Simulation summary

Cu3Pt in No. 221, (111) superlattice intrinsic stacking fault, one half-crystal displaced by 1/3[-1-12] relative to the other / RPBE on r2SCAN geometries (remark: the same calculation in r2SCAN missed its lab check) / fault energy per unit area: 34.1 mJ/m²
bixbyite In2O3 in Ia-3, Li on In's site, charge -2, C2 symmetry, atom: the defect's Li, with 6 O as neighbours / RPBE at r2SCAN's lattice / ωE (stiffest axis, all other atoms clamped): 330 1/cm